Computed values

According to PBEsol ΔSCF on r2SCAN+rVV10 geometries, an F atom (bonded to 3 Mo of the surface; one of 2 alike) of reacted ClF3 (split into Cl (on Mo) and 3 × F (on Mo)) on p(2×1)-O/Mo(110) (0.5 ML, threefold hollow) (surface coverage 0.89 nm⁻²) (remark: its lab check passed, but had no case like this; other products may be lower) has a core-level F 1s binding energy (from the Fermi level, calibrated to one measured line) of 684.62 eV.
According to HSE06 ΔSCF on r2SCAN geometries, an In atom (neighbours O at 2.09, 2.11, 2.25 and 2.35 Å; H at 1.73 Å; nearest metal In at 3.15 Å; 1.73 Å from the defect) at an O vacancy with one H 2.5 Å away (charge -1; as H on metal; the missing O was bonded to 3 In; the metals nearest to the vacant site are In at 1.6 Å, In at 1.9 Å, In at 2.2 Å, Ga at 3.2 Å and In at 3.5 Å) in amorphous oxide of In and Ga in the atomic ratio 1:1 (remark: not checked against measurements; a learned potential made the glass; metals trap two of the electrons, and in HSE06 such forms are almost never as stable as charge +1; without the cell's charged background, about 0.2 eV higher per unit of positive charge) has a core-level In 3d binding-energy shift (relative to its element's mean in the defect-free film) of -0.33 eV.
At the LDA level, polar orthorhombic (Pca21) ZrO2 with Ge on 3.12% of the cation sites and Ce on 3.12% of the cation sites (stress-free, one quasi-random Zr30GeCeO64 cell, lowest unconstrained path found for polarization reversal in 32 formula units) (remark: not checked against measurements) shows a switching barrier of 14.2 meV per formula unit.
At the r2SCAN+rVV10 level, a wurtzite Al0.67Sc0.33N(0001) capacitor with short-circuited Al(111) electrodes (8 cation planes thick, ordered alloy with zigzag chains of the rarer cation, fcc Al strained to fit the film, abrupt single-domain model, polarized from bottom to top, with one N moved from the film's outermost layer into the electrode at the top interface, one per 55 Å², neutral cell) (remark: not checked against measurements; an electrode reconstructed) shows a distance from the emptied site to the nearest Sc (after relaxation) of 2.11 Å, a distance from the emptied site to the nearest Al (after relaxation) of 1.96 Å and a distance from the moved N to the nearest Al (after relaxation) of 1.86 Å.
According to r²SCAN, an O–Cl defect pair (O_Se–Cl_Se) in 2H-tungsten(IV) selenide (2H polytype, at the measured lattice, charge 0, Cs symmetry, local vibrational mode: the 4th highest of 4, in a phonon gap) (remark: its lab check passed, but had no case like this) has an isotope shift of the harmonic wavenumber (³⁷Cl in place of ³⁵Cl at the defect's Cl) of -1.3 cm-1.
According to HSE, a complex of a F interstitial and a vanadium substitutional on Si in 4H-carborundum (4H polytype, charge -1, spin 1/2, on the hexagonal site of Si, about Cs symmetry, nucleus: V with 1 F at 1.89 Å and 4 C at 1.99 to 2.03 Å, part of the defect and with the most spin) (remark: not checked against measurements; a mean over unlike nuclei or directions; the sign means little, as η is near 1) has a quadrupole coupling eQVzz/h of ⁵¹V of -10.6 MHz and a field-gradient asymmetry η of 0.94.
At the r²SCAN level, the 10 non-hydroxyl O atoms (those within 4 Å of the defect) at interstitial H (charge +1; as a hydroxyl; nearest metals Zn at 2.5 Å, Zn at 2.6 Å, Zn at 2.6 Å, Zn at 2.7 Å and Zn at 2.7 Å) in amorphous oxide of Ga and Zn in the atomic ratio 1:5 (remark: not checked against measurements; a learned potential made the glass; includes a lasting rearrangement of the glass; without the cell's charged background, about 0.2 eV higher per unit of positive charge) shows a mean initial-state O 1s binding-energy shift (relative to the same atoms without the defect) of 0.03 eV.
According to HSE06 on r2SCAN geometries, an O atom (bonded to 1 Ga and 2 Zn at 1.82 to 2.10 Å) in amorphous In-Ga-Zn-O (In:Ga:Zn = 3:2:1) (melt-quench model no. 3, without defects) (remark: such values missed their lab check; a learned potential made the glass) has a quadrupole coupling C_Q of ¹⁷O of 4.48 MHz.